Simulation summary

We ran r²SCAN on AlRe₂Ti (Fm3̄m) and found that its ΔEf is -0.21 eV per atom.
We ran r2SCAN+U on AlCo₂Cu₃O₆ (P6₃/mcm) and found that its ΔEf is -1.50 eV per atom.